Task: estimate the GGA-PBEsol result for layered-hexagonal AlN (constrained flat) with O at a 6.25% anion-site fraction and cation vacancies at a 2.08% cation-site fraction for charge balance (clamped to the wurtzite phase's (0001) plane at +1% biaxial strain, Al47N45O3 cell) (remark: not checked against measurements).
Answer: energy relative to the wurtzite film 294.4 meV per formula unit